Compound & System & Theory & Remark & ε(+2/+1) − E_VBM, 4H-SiC [eV] \\
\hline
O vacancy with added H and F near the interface of nitrided SiO2 on the polar faces of 4H-SiC & 0.9 Å from interface 1 on the nitrided amorphous SiO2 side, Si face (0001) of 4H-SiC & TASK & one site in one model; a metastable level in HSE06; the same calculation in HSE06 missed its lab check & 1.24 \\